the reaction H2* → 2 H* on Ru(0001) precovered with 0.6 cymene per nm² (1.59 nm² cell, cymene: p-cymene) was studied in optB88-vdW//rev-vdW-DF2 (remark: the same calculation in rev-vdW-DF2 missed its lab check on clean surfaces' barriers; the clean surface's cell may differ in width), where its TS energy shift, covered minus clean surface, gas-referenced equals 0.01 eV.